First-principles data

formula; space group; functional; ΔHf [eV atom⁻¹]
Pb5Ge3Si2; R3m; PBEsol; 0.3
tetragonal HfW3; No. 123; PET-OMAD-S (machine-learned potential); 0.1